DFT results

## hydroxylated α-cristobalite SiO₂(101) (single silanols, 4.9 OH/nm²), band of the Si-O stretch of OH bonded to Mg and Si (one mode per cell) at the reacting site after the step O-SiMe3* + MgCp2 → O-Mg(C5H5)* + Si(C5H5)Me3 (earlier: SiMe3(NMe2) binds at O-H and loses NMe2 as HNMe2), cell covering 1.6 square nanometres
DFT (PBEsol) results
remark: the product may have lower forms
mean internuclear distance r of the bonds taking part in the stretch: 1.674 Å

## bare InP(110), band of the Mo-Cl stretch of Cl bonded to Mo (one mode per cell) at the reacting site after the step MoO2Cl2 → MoO2Cl* + Cl*, 1.5 nm² cell
r2SCAN+rVV10 results
remark: the product may have lower forms
mean internuclear distance r of the bonds taking part in the stretch: 2.236 Å
Cartesian IFC between the bonded atoms in the bond direction: 17.5 eV/Å²

## β-Si3N4(0001) with 6.0 NH2 and 6.0 NH per nm², band of the C-C stretch of CH bonded to two C (mixed with the bend of CH bonded to two C; the highest in wavenumber of 3 such; 2 modes per cell) at the reacting site after the step N-H* + SiPh(OMe)3 → N-SiPh(OMe)2* + MeOH, 1.5 nm² cell
r2SCAN+rVV10 results
remark: the product may have lower forms
mean internuclear distance r of the bonds taking part in the stretch: 1.394 Å
Cartesian IFC between the bonded atoms in the bond direction: 31.9 eV/Å²
relative contribution of the named vibration to the band: 70 %

## hydroxylated monoclinic HfO2(-111), with 2.3 terminal OH and 2.3 bridging OH per nm², band of the antisymmetric Hf-O stretch of O bonded to three Hf and Ru (the higher in wavenumber of 2 such; one mode per cell) at the reacting site after the step O-H* + RuCp2 → O-Ru(C5H5)* + CpH, 1.3 nm² cell
r2SCAN+rVV10 results
remark: the product may have lower forms
mean internuclear distance r of the bonds taking part in the stretch: 2.135 Å
Cartesian IFC between the bonded atoms in the bond direction: 4.4 eV/Å²

## pristine Mo(110) slab, band of the Mo-O stretch of O bonded to C and three Mo (the higher in wavenumber of 2 such; one mode per cell) at the reacting site before the step OMe* → H2C=O* + H* (earlier: OMe is adsorbed alone), cell covering 1.1 square nanometres
r2SCAN+rVV10 results
mean internuclear distance r of the bonds taking part in the stretch: 2.132 Å
Cartesian IFC between the bonded atoms in the bond direction: 7.9 eV/Å²
relative contribution of the named vibration to the band: 79 %

## pristine Ru(0001) slab, band of the C-H stretch of CH3 bonded to N (the 6th highest in wavenumber of 7 such; 4 modes per cell) at the reacting site after the step Ta(NMe2)5 → Ta(NMe2)4* + NMe2*, cell covering 1.0 square nanometres
rev-vdW-DF2 results
remark: the product may have lower forms
mean internuclear distance r of the bonds taking part in the stretch: 1.121 Å

## otherwise H-passivated Si(001)-(2×1) surface, band of the Si-Ge stretch of GeH3 bonded to Si (mixed with the motion of the slab's own bonds; one mode per cell) at the reacting site after the step Ge2H6(g) → GeH3* + GeH3* (at the two atoms of one dimer (bare Si and bare Sn)), cell covering 2.4 square nanometres
DFT (PBEsol) results
remark: the product may have lower forms
mean internuclear distance r of the bonds taking part in the stretch: 2.382 Å

## a-InGaZnO₄ (6.9 OH/nm²), band of the O-H stretch of hydrogen-bonded OH bonded to two Zn (the lower in wavenumber of 2 such; one mode per cell) at the reacting site after the step O-MoO2Cl* + H2O → O-MoO2(OH)* + HCl (earlier: MoO2Cl2 binds at O-H and loses Cl as HCl), cell covering 1.2 square nanometres
DFT (PBEsol) results
remark: one small patch, and a learned potential made the glass; the product may have lower forms
mean internuclear distance r of the bonds taking part in the stretch: 0.998 Å